Computed values

* Y3RhPt2InSn2 in Amm2: DFT (r2SCAN) shear modulus 48.4 GPa, modulus of elasticity in tension 127 GPa, lateral contraction ratio ν 0.32, density 9.60 g/cm³, bulk modulus (K) 114 GPa, universal anisotropy factor AU 0.83
* nickel gold telluride Ni3Au3Te8 in R-3m: r2SCAN+rVV10 magnitude of ms(Ni) with SOC 0.18 μ_B
* Ni3Al2 intermetallic in Fdd2: DFT (r2SCAN) volume 11.5 Å³ per atom
* Ca3MgAg3 intermetallic in C2/m: DFT (r2SCAN) nearest-neighbour bond length d(Mg–Ag) 2.72 Å, nearest-neighbour Ag–Ag distance 2.75 Å, nearest-neighbour bond length d(Ca–Ag) 3.14 Å